ilmenite NaBiO3 (R-3), at 600 K
functional: r2SCAN meta-GGA
ω at 50% κ_ph accumulation: 52 1/cm
ω at 90% κ_ph accumulation: 164 1/cm

ε-Fe5Al8, at T = 300 K
functional: r2SCAN meta-GGA
ω at 50% κ_ph accumulation: 73 1/cm
ω at 90% κ_ph accumulation: 313 1/cm

indium aluminum sulfide (InAl4S7) (Pmn2_1), at T = 300 K
functional: r2SCAN meta-GGA
ω at 50% κ_ph accumulation: 32 1/cm
ω at 90% κ_ph accumulation: 141 1/cm

barium tantalum oxide (Ba5Ta4O15) (P-3m1), at T = 300 K
functional: r2SCAN meta-GGA
ω at 50% κ_ph accumulation: 59 1/cm
ω at 90% κ_ph accumulation: 314 1/cm

monoclinic Gd2O3 (C2/m), at 300 K
functional: r2SCAN meta-GGA
ω at 50% κ_ph accumulation: 52 1/cm
ω at 90% κ_ph accumulation: 183 1/cm

Rb2K2BeAs2 (R-3m), at 300 K
functional: r2SCAN+rVV10
ω at 50% κ_ph accumulation: 34 1/cm
ω at 90% κ_ph accumulation: 78 1/cm

rhombohedral LaOF, at T = 600 K
functional: r2SCAN meta-GGA
ω at 50% κ_ph accumulation: 69 1/cm
ω at 90% κ_ph accumulation: 188 1/cm

CdZn4Te4S (Imm2), at T = 300 K
functional: r2SCAN+rVV10
ω at 50% κ_ph accumulation: 31 1/cm
ω at 90% κ_ph accumulation: 71 1/cm

ZnSiTeO6 (P-31c), at T = 600 K
functional: r2SCAN meta-GGA
ω at 50% κ_ph accumulation: 83 1/cm
ω at 90% κ_ph accumulation: 388 1/cm

cesium silver protactinium telluride (Cs2Ag2PaTe4) (C2/m), at T = 300 K
functional: r2SCAN+rVV10
ω at 50% κ_ph accumulation: 22 1/cm
ω at 90% κ_ph accumulation: 62 1/cm

titanium tin oxide (TiSn7O16) (Immm), at T = 600 K
functional: r2SCAN meta-GGA
ω at 50% κ_ph accumulation: 85 1/cm
ω at 90% κ_ph accumulation: 197 1/cm

calcium niobium oxide (CaNb2O6) (C2/m), at T = 300 K
functional: r2SCAN meta-GGA
ω at 50% κ_ph accumulation: 75 1/cm
ω at 90% κ_ph accumulation: 316 1/cm

strontium indium rhodium oxide (Sr2InRh3O8) (R3m), at T = 300 K
functional: r2SCAN meta-GGA
ω at 50% κ_ph accumulation: 99 1/cm
ω at 90% κ_ph accumulation: 261 1/cm

gallium chromium fluoride (GaCrF6) (R-3), at T = 300 K
functional: r2SCAN+U
ω at 50% κ_ph accumulation: 83 1/cm
ω at 90% κ_ph accumulation: 204 1/cm

AgNiPd2O6 (C2/m), at 300 K
functional: r2SCAN+U
ω at 50% κ_ph accumulation: 121 1/cm
ω at 90% κ_ph accumulation: 268 1/cm

Bi2O3 (P-421c), at 300 K
functional: r2SCAN meta-GGA
ω at 50% κ_ph accumulation: 30 1/cm
ω at 90% κ_ph accumulation: 332 1/cm

NiTeO4 (Imma), at T = 300 K
functional: r2SCAN+U
ω at 50% κ_ph accumulation: 66 1/cm
ω at 90% κ_ph accumulation: 148 1/cm

LiAlP2S6 (C2/c), at 300 K
functional: r2SCAN+rVV10
ω at 50% κ_ph accumulation: 54 1/cm
ω at 90% κ_ph accumulation: 121 1/cm

SnGeO4 (Cmmm), at T = 600 K
functional: r2SCAN meta-GGA
ω at 50% κ_ph accumulation: 112 1/cm
ω at 90% κ_ph accumulation: 278 1/cm

copper tin sulfide (Cu2SnS3) (Cmc2_1), at T = 300 K
functional: r2SCAN meta-GGA
ω at 50% κ_ph accumulation: 37 1/cm
ω at 90% κ_ph accumulation: 78 1/cm

CuS2O7 (P-1), at T = 300 K
functional: r2SCAN meta-GGA
ω at 50% κ_ph accumulation: 47 1/cm
ω at 90% κ_ph accumulation: 218 1/cm

SrZrSi3O9 (P-6c2), at T = 300 K
functional: r2SCAN meta-GGA
ω at 50% κ_ph accumulation: 56 1/cm
ω at 90% κ_ph accumulation: 308 1/cm

barium strontium magnesium fluoride (Ba3SrMg4F16) (Cm), at T = 300 K
functional: r2SCAN meta-GGA
ω at 50% κ_ph accumulation: 40 1/cm
ω at 90% κ_ph accumulation: 298 1/cm

Ba2Co(AsO4)2 (P-1), at T = 600 K
functional: r2SCAN+U
ω at 50% κ_ph accumulation: 42 1/cm
ω at 90% κ_ph accumulation: 176 1/cm